DFT results

1. H–Mg pair (neutral atoms, isolated), lowest electronic state found: scalar-relativistic r2SCAN energy of the next electron configuration found above the lowest (0.25 Å apart) 0.53 eV, energy of the next electron configuration found above the lowest (0.3 Å apart) 0.49 eV, energy of the next electron configuration found above the lowest (0.35 Å apart) 0.47 eV, energy of the next electron configuration found above the lowest (0.4 Å apart) 0.49 eV, energy of the next electron configuration found above the lowest (0.45 Å apart) 0.55 eV, energy of the next electron configuration found above the lowest (0.5 Å apart) 0.65 eV
2. Na–Zn pair (neutral atoms, isolated), lowest electronic state found: scalar-relativistic r2SCAN energy of the next electron configuration found above the lowest (1.1 Å apart) 0.37 eV, energy of the next electron configuration found above the lowest (1.2 Å apart) 0.28 eV, energy of the next electron configuration found above the lowest (1.3 Å apart) 0.20 eV, energy of the next electron configuration found above the lowest (1.4 Å apart) 0.13 eV, energy of the next electron configuration found above the lowest (1.5 Å apart) 0.06 eV, energy of the next electron configuration found above the lowest (1.6 Å apart) 0.02 eV
3. Mo–Cs pair (neutral atoms, isolated), lowest electronic state found: scalar-relativistic r2SCAN energy of the next electron configuration found above the lowest (0.4 Å apart) 0.98 eV, energy of the next electron configuration found above the lowest (0.5 Å apart) 0.25 eV, energy of the next electron configuration found above the lowest (0.6 Å apart) 0.02 eV, energy of the next electron configuration found above the lowest (0.7 Å apart) 0.39 eV, energy of the next electron configuration found above the lowest (0.8 Å apart) 0.64 eV, energy of the next electron configuration found above the lowest (1.1 Å apart) 0.03 eV
4. Fe–Br pair (neutral atoms, isolated), lowest electronic state found: scalar-relativistic r2SCAN energy of the next electron configuration found above the lowest (1.6 Å apart) 0.72 eV, energy of the next electron configuration found above the lowest (1.8 Å apart) 0.49 eV, energy of the next electron configuration found above the lowest (2 Å apart) 0.31 eV